GGA-PBE gives trigonal Ga₂AlSb₃ (gallium aluminum antimonide) in P3m1 (biaxially strained by +0.8% in the (0001) plane) an energy relative to the unstrained cell of 1.167 meV/atom and a mean in-plane stress, positive in tension of 0.816 GPa.
PET-OMAD-S (machine-learned potential) predicts that trigonal TiMo₃CN₃ in P3m1 (+1.6% equibiaxial strain in (0001), other strain components zero) has an energy relative to the unstrained cell of 10.74 meV/atom and a mean in-plane stress, positive in tension of 10.58 GPa.
GGA-PBE predicts that orthorhombic Cu₁₂Sn₃Sb (copper tin antimonide) in Pmm2 (+1.5% equibiaxial strain in (001), other strain components zero) (remark: doubtful) has an energy relative to the unstrained cell of 4.611 meV/atom.
GGA-PBEsol predicts that orthorhombic NbWO₄ (niobium tungsten oxide) in Cmmm (strained +4.5% in shear between [001] and [100]) has an energy relative to the unstrained cell of 9.696 meV/atom and a shear stress of 6.062 GPa.
EAM (force field) predicts that AgCu2Al3 in Fmm2 (+0.8% biaxial strain in the (001) plane) has an energy relative to the unstrained cell of 0.557 meV/atom and a mean in-plane stress, positive in tension of 0.696 GPa.
GFN1-xTB (tight binding) predicts that WMo3Se8 in P-6m2 (+1.5% biaxial strain in the (0001) plane) (remark: doubtful: it relaxed to a cell whose proportions differ from the given one's by over 8%) has an energy relative to the unstrained cell of 4.447 meV/atom and a mean in-plane stress, positive in tension of 2.354 GPa.
GGA-PBEsol predicts that nickel orthosilicate spinel (+2.4% equibiaxial strain in (111), other strain components zero) (remark: doubtful) has an energy relative to the unstrained cell of 14.98 meV/atom.
PET-MAD-S 1.6 (machine-learned potential) predicts that tetragonal HfZrGe₂O₈ in I4̄ (-0.5% [110] uniaxial strain) has an energy relative to the unstrained cell of 0.218 meV/atom and a uniaxial stress, positive in tension of -1.416 GPa.
PET-OMat-S (machine-learned potential) gives monoclinic Co₂Ni₃Si₁₀ (cobalt nickel silicide) in C2/m (biaxially strained by +1% in the (001) plane) an energy relative to the unstrained cell of 1.336 meV/atom and a mean in-plane stress, positive in tension of 1.719 GPa.
r²SCAN predicts that AlB2-type yttrium diboride in P6/mmm (biaxially strained by -2% in the (0001) plane) (remark: doubtful) has an energy relative to the unstrained cell of 12.51 meV/atom.
MACE-MPA-0 (machine-learned potential) predicts that orthorhombic ordered Hf₀.₂₅Zr₀.₇₅O₂ in C222 (biaxially strained by +3% in the (100) plane) has an energy relative to the unstrained cell of 14.04 meV/atom and a mean in-plane stress, positive in tension of 5.020 GPa.
rigid-ion Morse (force field) predicts that TiGeO4 in Cmmm (-0.8% biaxial strain in the (001) plane) has an energy relative to the unstrained cell of 1.882 meV/atom and a mean in-plane stress, positive in tension of -3.844 GPa.